Simulation summary

Compound & System & Functional & Remark & Result \\
\hline
V_O near the a-La$_{2}$O$_{3}$/a-HfO$_{2}$ interface & at a depth of 1.2 Å in amorphous La$_{2}$O$_{3}$ from interface 1, with 1 Hf and 3 La nearest neighbors & HSE & one site in one model; this method missed its lab check & isotropic Hf-177 hyperfine coupling of the atom with the most spin (charge state +1) 177.0 MHz \\
an O vacancy near the interface of orthorhombic HfO2(100) on amorphous Al2O3 & 2.8 Å into the orthorhombic HfO2 from interface 2, at a site bonded to 4 Hf & HSE & one site in one model; this method missed its lab check & isotropic Hf-177 hyperfine coupling of the atom with the most spin (charge state -1) -20.8 MHz \\
V_O–H complex near the a-HfO$_{2}$/a-SiO$_{2}$ interface, model 2 & in the amorphous HfO$_{2}$, 1.0 Å away from interface 1 & HSE & one site in one model; the passivant doesn't stay bonded at the defect; its depth differs with its charge; this method missed its lab check & isotropic Hf-177 hyperfine coupling of the atom with the most spin (charge state +2) 142.0 MHz \\
interstitial Si near the interface of HfO2/SiO2 on Si(001) & 2.2 Å into the amorphous SiO2 from interface 2, the first interface of SiO2 with HfO2, bonded to 4 O at charge +2, bonded to 2 O at charge 0 & HSE & one site in one model; its depth differs with its charge; this method missed its lab check & isotropic Hf-177 hyperfine coupling of the atom with the most spin (charge state +1) 78.8 MHz \\